rock-salt CrN (space group Fm-3m) was studied in GGA-PBEsol (remark: not the ground state), where its net magnetic moment equals 0.92 μB per atom.
As2 Ba1 Co1 Ni1(100) surface (space group I-4m2, no. 119) (8.1 Å film) was studied in DFT-LDA, where its net magnetic moment equals 0.00 μB per atom.
Within LDA+U, a two-dimensional structure of Cl1 O1 V1 (space group Pmmn, no. 59) (1 layer) is found to have a net magnetic moment of 0.67 μB per atom.
Within GGA-PBE, inverse Heusler Mn2CoSi(110) surface (4.0 Å film) is found to have a net magnetic moment of 2.01 μB per atom.